Calculated properties

Within RPBE at r2SCAN's lattice, an O interstitial paired with Y at the Al position in sapphire (alumina) (charge 0, C1 symmetry) is found to have a bond length O-O (at the defect) of 1.432 Å.